DFT results

According to transition-state theory on rev-vdW-DF2//r2SCAN+rVV10, the reaction GaCl3 → GaCl2* + Cl* at a full inhibitor layer of aniline (bound by aniline + OH* → C6H6N* + H2O; 4.5 per nm²), less one molecule per cell, on a-Al2O3 (7.2 OH/nm²) (lateral cell area 1.11 nm², under 10 Pa of gas) (remark: not checked against measurements; from a constrained structure, not a true saddle; one patch of a glass that a learned potential made; the slab has a lower form; the top may be a constrained point on the way into the layer; with estimated vibrations) has a log k (base 10, k in s⁻¹) for the surface reaction from the adsorbed state at 250 °C of 10.6.

According to transition-state theory on HSE06-D3(BJ)//r2SCAN+rVV10, the reaction O-H* + Hf(NEtMe)4 → O-Hf(NEtMe)3* + HNEtMe (Hf(NEtMe)4 = tetrakis(ethylmethylamido)hafnium) at a full inhibitor layer of ethanol (bound by EtOH + OH* → C2H5O* + H2O; 5.9 per nm²) on a-HfO2 (6.7 OH/nm²) (lateral cell area 1.19 nm², under 10 Pa of gas) (remark: not checked against measurements; a lower path may exist; crowded by its periodic images; from a constrained structure, not a true saddle; one patch of a glass that a learned potential made; with estimated vibrations) has a log k (base 10, k in s⁻¹) for the surface reaction from the adsorbed state at 250 °C of -43.6.

At the transition-state theory on rev-vdW-DF2//r2SCAN+rVV10 level, the reaction HfCl4 → HfCl3* + Cl* at a full inhibitor layer of CF3COOH (bound by CF3COOH → C2O2F3* + ½ H2; 6.1 per nm²), less one molecule per cell, on bare Cu(111) (1.48 nm² cell, gas at 10 Pa) (remark: not checked against measurements; from a constrained structure, not a true saddle; the inhibitors move aside, over an unknown barrier; the top may be a constrained point on the way into the layer; with estimated vibrations) shows a log k (base 10, k in s⁻¹) for the surface reaction from the adsorbed state at 250 °C of 8.1, a lg(k_rev/s⁻¹), T = 250 °C of 2.7 and a log₁₀ of the forward reaction rate per surface site (s⁻¹) at 250 °C, back reaction ignored of -0.8.

According to transition-state theory on optB88-vdW//r2SCAN+rVV10, the reaction Ru(tmm)(CO)3 → Ru(tmm)(CO)2* + CO (Ru(tmm)(CO)3 = tricarbonyl(trimethylenemethane)ruthenium) at a full inhibitor layer of phenylphosphonic acid (bound by PhPO3H2 + OH* → PC6H6O3* + H2O; 3.4 per nm²), less one molecule per cell, on a-SiO2 (4.1 OH/nm²) (lateral cell area 1.45 nm², under 10 Pa of gas) (remark: not checked against measurements; a higher saddle may lie on the way; an upper limit; from a constrained structure, not a true saddle; one patch of a glass that a learned potential made; the constraint may raise the top; the slab has a lower form; with estimated vibrations) has a log k (base 10, k in s⁻¹) for the surface reaction from the adsorbed state at 250 °C of -19.5.

According to transition-state theory on rev-vdW-DF2//r2SCAN+rVV10, the reaction [C4H9S]* + SiH3(NSi2H6) → NSi2H6* + [C4H9S]SiH3 at a full inhibitor layer of butanethiol (bound by BuSH → C4H9S* + ½ H2; 6.1 per nm²), less one molecule per cell, on pristine W(110) (lateral cell area 1.48 nm², under 10 Pa of gas) (remark: not checked against measurements; from a constrained structure, not a true saddle; its electronic state is in doubt; the reference layer relaxed to a lower form; the top may be a constrained point on the way into the layer; with estimated vibrations) has a log k (base 10, k in s⁻¹) for the surface reaction from the adsorbed state at 250 °C of -0.8.

According to transition-state theory on optB88-vdW//r2SCAN+rVV10, the reaction Ru(tmm)(CO)3 → C7H5O3Ru* + H* (by C-H scission; Ru(tmm)(CO)3 = tricarbonyl(trimethylenemethane)ruthenium) at a full inhibitor layer of 1-hexene (bound by BuCHCH2 → C6H11* + ½ H2; 4.4 per nm²) on pristine Ru(0001) (lateral cell area 1.57 nm², under 10 Pa of gas) (remark: not checked against measurements; an unconfirmed saddle; the inhibitors move aside, over an unknown barrier; with estimated vibrations) has a log k (base 10, k in s⁻¹) for the surface reaction from the adsorbed state at 250 °C of -8.6.

At the transition-state theory on optB88-vdW//r2SCAN+rVV10 level, the reaction Ru(chd)(CO)2* + H2 → Ru(chd)(CO)(H2)* + CO on TiN(111), with a full layer of O in the places of the next N, and H on one O in three, carrying the product of Ru(chd)(CO)3 → Ru(chd)(CO)2* + CO (lateral cell area 0.93 nm², under 10 Pa of gas) (remark: not checked against measurements; the ligand could probably leave far faster unaided; the saddle may be that of another motion; with estimated vibrations) shows a log k (base 10, k in s⁻¹) for the surface reaction from the adsorbed state at 250 °C of -5.5.